formula & symmetry & case & theory & quadrupole splitting (Ir) [mm/s] & field gradient Vzz (Ir) [×10²¹ V/m²] & field gradient's asymmetry (Ir) \\
\hline
PbMnIrO6 & P-31c & 193Ir Mössbauer parameters & DFT (r2SCAN) & 1.82 & 11.8 & 0.00 \\